DFT results

quartz (SiO₂) (P3₂21, trigonal), defect pair of an oxygen-site vacancy and a substitutional phosphorus impurity at the silicon site, charge 0, spin 1/2, about C1 symmetry, nucleus: O with 1 Si at 1.62 Å and 1 P at 1.64 Å, 4.11 Å from the atom with the most spin; HSE; isotropic ¹⁷O hyperfine coupling a: -90.8 MHz; axial ¹⁷O hyperfine coupling b (A∥ = a + 2b): -15.4 MHz; quadrupole coupling eQVzz/h of ¹⁷O: -6.63 MHz; field-gradient asymmetry η: 0.30; net spin on the atom (in its Voronoi cell): 0.094 electrons; net s spin on the atom (in its PAW sphere): 0.010 electrons
monoclinic HfO₂ (P2₁/c, monoclinic), defect pair of an oxygen-site vacancy and a substitutional indium impurity at the hafnium site, charge -2, spin 1/2, on the O site with 3 Hf at a mean 2.08 Å, about C1 symmetry, nucleus: O with 4 Hf at 2.13 to 2.26 Å, 2.2 Å from the atom with the most spin; r2SCAN on HSE06 geometries (remark: in a test radical the isotropic part was over 25% off the all-electron value); isotropic ¹⁷O hyperfine coupling a: -7.39 MHz; axial ¹⁷O hyperfine coupling b (A∥ = a + 2b): -6.15 MHz